wurtzite CuI / r2SCAN+rVV10 / density: 5.91 g cm⁻³ / energy relative to competing phases: 28 meV/atom / cohesive energy: 2.96 eV/atom [observed: CuI (F-43m): cohesive energy 125 kcal/mol (thermochemical cycle); CuI (cubic, F-43m): density 5.67 g/cm³ (298 K)]
Nb3P4S3 (Im-3m), (211) surface / r²SCAN / E_vac − E_F: 5.19 eV
PtSi53 (F-43m), (110) surface / r²SCAN / surface energy σ: 1.58 J/m²
Ni4GeSi (P-62m) / r²SCAN / V/N: 11.4 Å3/atom